DFT results

According to HSE, tetragonal Al<sub>2</sub>SiTe (space group I-42d) has a volume of 26.4 Å³/atom.

At the r2SCAN+rVV10 level, LiMgSbO4 (space group P4122) (no spin) shows a volume of 11.2 Å³/atom.

According to r²SCAN, cubic VFeCoGa (space group F-43m) has a volume of 11.9 Å³/atom.

According to r²SCAN, orthorhombic Si<sub>2</sub>Se (space group Cmcm) has a volume of 23.6 Å³/atom.